Calculated properties

Within PBEsol with the coupling to phonons, with spin-orbit coupling, intermetallic Ta₂WOs (Fm3̄m, no. 225) is found to have a Sommerfeld coefficient γ, with spin-orbit coupling of 3.16 mJ/(mol K²).

intermetallic AcMg (Pm3̄m, no. 221) was studied in PBEsol with the coupling to phonons, with spin-orbit coupling, where its Sommerfeld coefficient γ, with spin-orbit coupling equals 8.44 mJ/(mol K²).